Simulation summary

Al2Ga (P-3m1, no. 164), +2.4% biaxial strain parallel to (0001) by PET-OMat-S (machine-learned potential) (remark: without LO-TO splitting) => highest phonon wavenumber at q = 0 (without LO–TO splitting) 267 cm⁻¹